DFT results

inverse spinel zinc orthostannate (space group No. 74) by DD-r²SCANH with spin-orbit coupling -> excess of the least direct gap over the band gap by DD-r2SCANH 0.00 eV
BaMg2O3 (space group Immm) by r²SCAN -> density 4.90 g/cm³, energy above competing phases 46 meV/atom, cohesive energy 5.19 eV/atom
Li3Co3Ge6O16 (space group No. 4) by r²SCAN+U -> shear modulus 71 GPa, Young's modulus 184 GPa
rock-salt mercury telluride (space group No. 225), (2 2 1) surface by r²SCAN+rVV10 (remark: perhaps lowered by a distortion) -> surface energy 0.39 J/m2